- (111)-oriented CuO with a clean surface, reaction Cu* + BCl3(g) → [1 B in Cu's place, with 1 Cl adsorbed]* + CuCl2(g) at a top Cu atom (originally bonded to 3 O), in-plane supercell area: 1.39 nm2: rev-vdW-DF2//r2SCAN+rVV10 (remark: not checked against measurements; its electronic state is in doubt; r2SCAN+rVV10 distorts this crystal's cell) reaction energy of the conversion -1.04 eV